First-principles data

r²SCAN+rVV10 predicts that the reaction Ti(NMe2)4 → Ti(NMe2)3* + NMe2* (Ti(NMe2)4 = tetrakis(dimethylamido)titanium) on bare Ru(0001) surface (supercell area of 1.01 nm²) has a Ti–N separation at the saddle point for the bond that breaks of 2.48 Å and a lower bound on the saddle-point imaginary frequency of 213 1/cm.